DFT results

Compound & Symmetry & Method & Result & experimental value \\
\hline
Ti3AlGeSi4 & I41/amd & r²SCAN & mass density 4.46 g/cm3; decomposition energy ΔEd (compound minus competing phases) 8 meV/atom; total DOS at the Fermi energy 0.30 per eV per atom & - \\
BaCa8La2Y2Hf16Cu6Te13 & P4/mmm & r²SCAN & mass density 7.62 g/cm3; E_coh per atom 4.97 eV atom⁻¹; total DOS at the Fermi energy 0.348 per eV per atom & - \\
Cs2Ba3Mo3Re2O20 & I41/a & r²SCAN & mass density 5.02 g/cm3; decomposition energy ΔEd (compound minus competing phases) 18 meV/atom; E_coh per atom 5.67 eV atom⁻¹ & - \\
Sc2ZrRu2Zn2 & I4/mmm & GGA-PBEsol & mass density 7.34 g/cm3; decomposition energy ΔEd (compound minus competing phases) 53 meV/atom; total DOS at the Fermi energy 0.45 per eV per atom & - \\
InSeF & C2/m & r2SCAN+rVV10 & mass density 5.58 g/cm3; decomposition energy ΔEd (compound minus competing phases) 38 meV/atom; E_coh per atom 3.68 eV atom⁻¹ & - \\
TiWAs4 & C2/m & r²SCAN & mass density 8.52 g/cm3; decomposition energy ΔEd (compound minus competing phases) -40 meV/atom; E_coh per atom 4.45 eV atom⁻¹; total DOS at the Fermi energy 0.04 per eV per atom & - \\
WSi & P4/mmm & r²SCAN & mass density 12.53 g/cm3; decomposition energy ΔEd (compound minus competing phases) 18 meV/atom; E_coh per atom 6.54 eV atom⁻¹; total DOS at the Fermi energy 0.29 per eV per atom & - \\
LiAlAs4 & F222 & r2SCAN+rVV10 & mass density 4.21 g/cm3; decomposition energy ΔEd (compound minus competing phases) 45 meV/atom; E_coh per atom 3.28 eV atom⁻¹ & - \\
Tb2MgZrO6 & P21/c & r2SCANh & mass density 7.21 g/cm3; decomposition energy ΔEd (compound minus competing phases) 42 meV/atom & - \\
Ba2Zn & I4/mmm & GGA-PBEsol & mass density 4.69 g/cm3; decomposition energy ΔEd (compound minus competing phases) -12 meV/atom; total DOS at the Fermi energy 1.13 per eV per atom & - \\
Y7H2O7F5 & P-1 & r²SCAN & mass density 5.05 g/cm3; decomposition energy ΔEd (compound minus competing phases) 7 meV/atom; E_coh per atom 6.45 eV atom⁻¹ & - \\
Zn2OH(OH) & Pmn21 & r²SCAN & mass density 4.27 g/cm3; decomposition energy ΔEd (compound minus competing phases) 63 meV/atom; E_coh per atom 3.24 eV atom⁻¹ & - \\
NiSiO3 & P21/c & r²SCAN & mass density 4.37 g/cm3; decomposition energy ΔEd (compound minus competing phases) 18 meV/atom; E_coh per atom 5.83 eV atom⁻¹ & - \\
Mg6ZnAlSbTe7 & Pm & r2SCAN+rVV10 & mass density 4.05 g/cm3; decomposition energy ΔEd (compound minus competing phases) 25 meV/atom; E_coh per atom 3.13 eV atom⁻¹ & - \\
NaSn2Sb2 & C2/m & r2SCAN+rVV10 & mass density 5.53 g/cm3; E_coh per atom 2.93 eV atom⁻¹; total DOS at the Fermi energy 0.409 per eV per atom & - \\
Yb2PaN3 & C2/m & r²SCAN & mass density 11.72 g/cm3; decomposition energy ΔEd (compound minus competing phases) -96 meV/atom; E_coh per atom 5.93 eV atom⁻¹ & - \\
Sn2Nb2O7 & P1 & r2SCAN+rVV10 & mass density 5.68 g/cm3; decomposition energy ΔEd (compound minus competing phases) 44 meV/atom; E_coh per atom 6.05 eV atom⁻¹ & - \\
Ni8OSe15 & P1 & r²SCAN & mass density 6.36 g/cm3; decomposition energy ΔEd (compound minus competing phases) 64 meV/atom; E_coh per atom 3.57 eV atom⁻¹ & - \\
Cs6ScSb3 & P21/m & r2SCAN+rVV10 & mass density 4.36 g/cm3; decomposition energy ΔEd (compound minus competing phases) 24 meV/atom; E_coh per atom 2.41 eV atom⁻¹ & - \\
MnNiAl2 & I4/mmm & r²SCAN & mass density 5.47 g/cm3; decomposition energy ΔEd (compound minus competing phases) 82 meV/atom; E_coh per atom 4.18 eV atom⁻¹; total DOS at the Fermi energy 0.56 per eV per atom & - \\
MgH2 & P-3m1 & r2SCAN+rVV10 & mass density 1.27 g/cm3; E_coh per atom 2.36 eV atom⁻¹ & MgH2 (P42/mnm): density = 1.4 g/cm³, cohesive energy = 2.27 eV per atom \\
HgAl2S4 & I-42m & r2SCAN+rVV10 & mass density 4.12 g/cm3; decomposition energy ΔEd (compound minus competing phases) 22 meV/atom; E_coh per atom 3.90 eV atom⁻¹ & HgAl2S4 (tetragonal, chalcopyrite type, I-4): density = 4.11 g/cm³ (X-ray density) \\
NaHg2AlO4 & P42/mcm & r²SCAN & mass density 5.87 g/cm3; decomposition energy ΔEd (compound minus competing phases) 149 meV/atom; E_coh per atom 3.57 eV atom⁻¹ & - \\
Ti2VFe6AlSi2 & Immm & r2SCAN+rVV10 & mass density 6.97 g/cm3; decomposition energy ΔEd (compound minus competing phases) 2 meV/atom; E_coh per atom 5.26 eV atom⁻¹ & - \\
NaMgZnAlTe4 & Pc & r²SCAN & mass density 4.11 g/cm3; decomposition energy ΔEd (compound minus competing phases) 35 meV/atom; E_coh per atom 2.91 eV atom⁻¹ & - \\
BeZn2P6 & Pna21 & r²SCAN & mass density 3.24 g/cm3; decomposition energy ΔEd (compound minus competing phases) 26 meV/atom; E_coh per atom 3.33 eV atom⁻¹ & - \\
Ca2PbZrO6 & P21/c & r²SCAN & mass density 5.95 g/cm3; decomposition energy ΔEd (compound minus competing phases) 12 meV/atom; E_coh per atom 5.74 eV atom⁻¹ & - \\
CsTlBaPt2Ir4B7N7Te12 & P3 & r2SCAN+rVV10 & mass density 6.90 g/cm3; decomposition energy ΔEd (compound minus competing phases) 99 meV/atom; E_coh per atom 5.29 eV atom⁻¹ & - \\
NaCa3C16Cl3 & P3m1 & r2SCAN+rVV10 & mass density 2.17 g/cm3; decomposition energy ΔEd (compound minus competing phases) 125 meV/atom; E_coh per atom 6.38 eV atom⁻¹; total DOS at the Fermi energy 0.32 per eV per atom & - \\
SiNF & P-3m1 & vdW-DF-cx & mass density 2.82 g/cm3; decomposition energy ΔEd (compound minus competing phases) 123 meV/atom & - \\
LiB2PN4 & I-42m & r²SCAN & mass density 3.36 g/cm3; decomposition energy ΔEd (compound minus competing phases) 325 meV/atom; E_coh per atom 5.41 eV atom⁻¹ & - \\
RbTaTeO6 & Imma & r²SCAN & mass density 5.99 g/cm3; decomposition energy ΔEd (compound minus competing phases) -80 meV/atom; E_coh per atom 5.26 eV atom⁻¹ & - \\